DFT results

When Ti_Mo–H_ad complex in free-standing monolayer 2H-MoTe2 is calculated with DFT-HSE06 (remark: the same atoms are lower as another defect; such sites, shapes and spins missed their lab check), the d_min(H–Ti) in charge state -1 is 1.84 angstrom and the q_Bader(H), charge state -1 is -0.25 e.

When H on the O site (H_O) in rhombohedral ordered PbZr0.5Ti0.5O3 [R3m] (at the 9b lattice site, whose 1 titanium and 1 zirconium neighbours lie at a mean distance of 2.05 Å) is calculated with DD-RSH-CAM, the nearest-neighbour distance dNN of H (neighbour: Ti), charge +1 is 2.18 angstrom, the distance of the H atom from the lattice site, charge +1 is 0.09 angstrom, the nearest-neighbour distance dNN of H (neighbour: Ti), charge 0 is 2.08 angstrom, the distance of the H atom from the lattice site, charge 0 is 0.07 angstrom, the nearest-neighbour distance dNN of H (neighbour: Ti), charge -1 is 2.07 angstrom and the distance of the H atom from the lattice site, charge -1 is 0.57 angstrom.